DFT results

With RPBE//rev-vdW-DF2, we obtain for the reaction SiH2Br2* → SiHBr2* + H* on Si-terminated TaSi2(10-12) (remark: it probably has a faster way to split) a forward activation barrier from the adsorbed reactant of 0.04 eV and an energy of the activated complex relative to the reactant in the gas phase of 0.02 eV.
Calculations on SiCl₃CH₃(ads) → CH₃(ads) + SiCl₃(ads) on TiSi(210) (Si termination, cell axes b < c < a) with optB88-vdW//rev-vdW-DF2 (remark: the same calculation in rev-vdW-DF2 missed its lab check; a lower path, on which other bonds change too, may exist) yield a forward activation barrier from the adsorbed reactant of 2.05 eV and an energy of the activated complex relative to the reactant in the gas phase of 1.33 eV.
Calculations on COH* dissociation into CO* + H* on ScSi(010) (Sc/Si termination, c < a < b setting) with r²SCAN+rVV10//rev-vdW-DF2 (remark: the same calculation in rev-vdW-DF2 missed its lab check; the program warned about an electronic state) yield a forward activation barrier from the adsorbed reactant of 0.62 eV.
With optB88-vdW//rev-vdW-DF2, we obtain for the dissociation of AlH(N(CH₃)₂)* into Al(N(CH₃)₂)* and H* on Al/Co-terminated CoAl(110) (remark: the same calculation in rev-vdW-DF2 missed its lab check) a forward activation barrier from the adsorbed reactant of 0.04 eV.
Calculations on the elementary step CH₂CNHCH* + * → CH₂CNHC* + H* on Ru(0001) with RPBE//rev-vdW-DF2 yield a forward activation barrier from the adsorbed reactant of 0.53 eV.
Calculations on SiCl₂SiCl₃(a) → SiCl₃(a) + SiCl₂(a), NiSi(111), Ni/Si termination with r²SCAN+rVV10//rev-vdW-DF2 (remark: the same calculation in rev-vdW-DF2 missed its lab check; an earlier saddle may be higher) yield a forward activation barrier from the adsorbed reactant of 0.38 eV.
With optB88-vdW//rev-vdW-DF2, we obtain for the reaction Ru(chd)* → Ru* + chd* on Al-terminated RuAl(100) (chd: 1,3-cyclohexadiene) (remark: the same calculation in rev-vdW-DF2 missed its lab check; only an estimate, as no saddle converged) a forward activation barrier from the adsorbed reactant of 1.58 eV.
Calculations on AlH₂I* → AlH₂* + I* on Al/Ir-terminated IrAl(110) with r²SCAN+rVV10//rev-vdW-DF2 (remark: the same calculation in rev-vdW-DF2 missed its lab check; a bond is so stretched that an adsorbate may be little more than its pieces; the barrier may be far too high, as the path may not begin at the reactant's lowest pose; the saddle is mainly another motion than the bond's breaking) yield a forward activation barrier from the adsorbed reactant of 0.87 eV.
Calculations on the elementary step SiH₂I₂* + * → SiHI₂* + H* on Cu(111) with optB88-vdW//rev-vdW-DF2 (remark: the same calculation in rev-vdW-DF2 missed its lab check; an adsorbate has partly split; the barrier may be far too high, as the path may not begin at the reactant's lowest pose; it probably has a faster way to split; only an estimate, as no saddle converged; a reactant or product has no intact minimum) yield a forward activation barrier from the adsorbed reactant of 0.68 eV.
Calculations on the breakup of surface-bound Al(CH₃CH(CH₃)O)Cl₂ into surface-bound Al(CH₃CH(CH₃)O)Cl and one Cl adatom on aluminum-terminated gamma-TiAl(110) with rev-vdW-DF2 (remark: this method missed its lab check) yield a forward activation barrier from the adsorbed reactant of 0.28 eV and an energy of the activated complex relative to the reactant in the gas phase of -2.32 eV.
With optB88-vdW//rev-vdW-DF2, we obtain for Si₂_ad → 2 Si_ad on Mo(110) (remark: the same calculation in rev-vdW-DF2 missed its lab check; the saddle is mainly another motion than the bond's breaking) a forward activation barrier from the adsorbed reactant of 0.68 eV.
Calculations on the elementary step AlH₂(hfac)* → hfac* + AlH₂* over Rh(111) (hfac: hexafluoroacetylacetonate) with optB88-vdW//rev-vdW-DF2 (remark: the same calculation in rev-vdW-DF2 missed its lab check; only an estimate, as no saddle converged) yield a forward activation barrier from the adsorbed reactant of 1.04 eV and an energy of the activated complex relative to the reactant in the gas phase of -1.95 eV.
With optB88-vdW//rev-vdW-DF2, we obtain for the reaction SiCl(CH3)2* → SiClCH3* + CH3* on Co(0001) (remark: the same calculation in rev-vdW-DF2 missed its lab check) a forward activation barrier from the adsorbed reactant of 0.63 eV.
With RPBE//rev-vdW-DF2, we obtain for the dissociation of SiI₂OC(CH₃)(CHC(CH₃)(O))* into acac* and SiI₂* on Si-terminated IrSi(011) (b < a < c setting) (acac: acetylacetonate) a forward activation barrier from the adsorbed reactant of 0.81 eV.
With rev-vdW-DF2, we obtain for the elementary step cyclo[CH(SiCl₂)CHCHCHCH]* ⟶ cyclo[CH(SiCl)CHCHCHCH]* + Cl* on the Si-terminated (111) facet of TiSi₂ in the C54 structure (remark: this method missed its lab check) a forward activation barrier from the adsorbed reactant of 0.15 eV.
Calculations on the reaction CHNH2* → CNH2* + H* on N/Ti-terminated TiN(100) with rev-vdW-DF2 (remark: this method missed its lab check) yield a forward activation barrier from the adsorbed reactant of 1.33 eV.
Calculations on the reaction CNH* → NH* + C* on N-terminated ε-TaN(10-11) with r²SCAN+rVV10//rev-vdW-DF2 (remark: the same calculation in rev-vdW-DF2 missed its lab check) yield a forward activation barrier from the adsorbed reactant of 1.44 eV.
Calculations on the reaction CH3CH(CH3)NCCH3* → CH3C(CH3)NCCH3* + H* on Si-terminated CoSi2(111) with rev-vdW-DF2 (remark: this method missed its lab check) yield a forward activation barrier from the adsorbed reactant of 1.22 eV.
Calculations on the reaction MoOBr4* → MoOBr3* + Br* on Mo/N-terminated β-Mo2N(001) with r²SCAN+rVV10//rev-vdW-DF2 (remark: the same calculation in rev-vdW-DF2 missed its lab check) yield a forward activation barrier from the adsorbed reactant of 0.01 eV and an energy of the activated complex relative to the reactant in the gas phase of -7.16 eV.
Calculations on the reaction Cu(hfac)2* → Cu(CF3C(O)CC(CF3)O)(hfac)* + H* on Al-terminated θ-CuAl2(001) precovered with 3.8 CH3 per nm² (1.83 nm² cell, hfac: hexafluoroacetylacetonate) with optB88-vdW//rev-vdW-DF2 (remark: the same calculation in rev-vdW-DF2 missed its lab check on clean surfaces' barriers; the surface itself rearranges; it may split as it lands; the search may have missed a lower arrangement of the layer) yield a forward activation barrier from the adsorbed reactant of 2.41 eV.
Calculations on the reaction SiO* → O* + Si* on Al/Rh-terminated RhAl(110) with RPBE//rev-vdW-DF2 yield a forward activation barrier from the adsorbed reactant of 0.81 eV and an energy of the activated complex relative to the reactant in the gas phase of -1.38 eV.
Calculations on the reaction SiF3N(CH3)2* → N(CH3)2* + SiF3* on Si-terminated Mo3Si(110) with RPBE//rev-vdW-DF2 (remark: DFT didn't follow the whole path; the reactant is unbound in this method, so this means little) yield a forward activation barrier from the adsorbed reactant of 0.58 eV.
Calculations on CCCC(a) → 2 C2(a) over Ir(211) with optB88-vdW//rev-vdW-DF2 (remark: the same calculation in rev-vdW-DF2 missed its lab check) yield a forward activation barrier from the adsorbed reactant of 0.72 eV.
With optB88-vdW//rev-vdW-DF2, we obtain for CH₃N(CH₂)CH₂CH₂N(CH₃)CH₃* → CH₃N(CH₂)CH₂CHN(CH₃)CH₃* + H* on Co/Si-terminated CoSi(100) (remark: the same calculation in rev-vdW-DF2 missed its lab check) a forward activation barrier from the adsorbed reactant of 1.15 eV.